Q: What does RPBE//rev-vdW-DF2 give for the reaction CH3OH* → CH2OH* + H* on Ru(0001) precovered with 5.9 CH3 per nm² (1.02 nm² cell) (remark: any barrier to entering the layer is left out)?
A: The energy of the transition state relative to the gas-phase reactant is 1.14 eV.

Q: What does r2SCAN+rVV10//rev-vdW-DF2 give for MoOF₄* → MoF₄* + O* on Mo(110) precovered with 10.7 CO/nm² (simulation cell of 1.12 nm² in the surface plane) (remark: the same calculation in rev-vdW-DF2 missed its lab check on clean surfaces' barriers; the barrier may be far too high, as the path may not begin at the reactant's lowest pose; the saddle has no imaginary mode on a rigid slab; any barrier to entering the layer is left out)?
A: The energy of the transition state relative to the gas-phase reactant is -0.80 eV.